Simulation summary

formula, space group, case, theory, remark, result
Rh adatom on a free-standing InSe monolayer containing a single top-layer Se vacancy, -, -, RPBE on r2SCAN+rVV10 geometries, not checked against measurements, "E_b for penetration through the sheet, from the most stable site 2.75 eV"
"polar orthorhombic (Pca21) ZrO2 with La on 12.5% of the cation sites and compensating vacancies on 3.12% of the O sites, with the dopants filling adjacent cation planes in turn, normal to the polar phase's b axis", -, "stress-free, Zr28La4O62 cell", PBEsol, not checked against measurements, orientationally averaged ε_∞ 5.39
CuAu-I ordered InGaAs2, P-4m2, "Sb on Ga's site, In and Ga in alternate (001) planes (the real alloy is mostly random), charge +2, atom: As with 1 Ga at 2.53 Å, 1 Sb at 2.63 Å and 2 In at 2.67 Å, 2.6 Å from the defect", r2SCAN, -, net Bader charge on As in the ground state -0.57 e; Bader charge difference Δq of As (defective minus pristine crystal) 0.12 e
cyclo[CH2CH2CH2CH2CH2CH2] adsorbed on Si-terminated C54-TiSi2(111), -, -, detailed balance with unit sticking on r2SCAN+rVV10//rev-vdW-DF2, the same calculation in rev-vdW-DF2 missed its lab check on binding energies, log₁₀ of the desorption rate coefficient in s⁻¹ at 200 °C 11.1; log₁₀ of the desorption rate coefficient in s⁻¹ at 300 °C 11.7; log₁₀ of the desorption rate coefficient in s⁻¹ at 400 °C 12.1